{"formula": "Pd2CoNi", "sg": "C2/m", "xc": "r2SCAN", "mean distance d_avg of the 12 nearest atoms from the Pd site [Å]": 2.653}